PBEsol run on hexagonal tricobalt nitride (remark: doubtful) finished: ΔH_f = -0.05 eV per atom
PBE+D3(BJ) run on InTe (indium monotelluride), freestanding sheet finished: ΔH_f = -0.19 eV per atom
PET-OMat-S (machine-learned potential) run on Ta2Nb2CN2 (I-4m2, No. 119), periodic 1/1 multilayer finished: ΔH_f = -0.83 eV per atom
PBE run on GeSe2 (germanium diselenide), freestanding sheet (remark: doubtful: it includes the strain energy of another functional's geometry) finished: ΔH_f = -0.12 eV per atom
PW91 run on YPtZn (I4mm, No. 107) finished: ΔH_f = -0.80 eV per atom
r2SCAN run on Ru4Zn2SnGe (P4/mmm), 3 + 3 superlattice finished: ΔH_f = -0.04 eV per atom
WC run on ordered Mo0.25W0.75 (R-3m, No. 166) (remark: doubtful: it includes the strain energy of another functional's geometry) finished: ΔH_f = -0.01 eV per atom
TPSS run on GeSb2Te4 (GST124), freestanding sheet (remark: doubtful: it includes the strain energy of another functional's geometry) finished: ΔH_f = -0.11 eV per atom